Computed values

crystal & symmetry & method & plasma frequency of the Drude term [eV] \\
\hline
Ta$_{6}$RhAu & Pm-3 & r2SCAN, from the optical spectrum & 3.16 \\